First-principles data

## surface reaction RuCl2(CO)3* + H* ⟶ RuCl(CO)3* + HCl* on the Ru(0001) slab
harmonic transition-state theory on RPBE//rev-vdW-DF2 results
remark: only an estimate, as no saddle converged
log10 of the forward rate constant in s⁻¹ (200 °C, per site at unit coverages): -3.2
log10 of the forward rate constant in s⁻¹ (300 °C, per site at unit coverages): -0.3
log10 of the forward rate constant in s⁻¹ (400 °C, per site at unit coverages): 1.7
log10 of the backward rate constant in s⁻¹ (300 °C, per site at unit coverages): 9.6

## the reaction Ti(HCl)(NH)* → Ti(NH)* + HCl* on N/Ti-terminated TiN(100)
harmonic transition-state theory on r²SCAN+rVV10//rev-vdW-DF2 results
remark: the same calculation in rev-vdW-DF2 missed its lab check on barriers; freeing the products takes more than this barrier; only an estimate, as no saddle converged; a reactant or product has no intact minimum; further bonds break past the saddle
log10 of the forward rate constant in s⁻¹ (200 °C): 8.9
log10 of the forward rate constant in s⁻¹ (300 °C): 9.7
log10 of the forward rate constant in s⁻¹ (400 °C): 10.2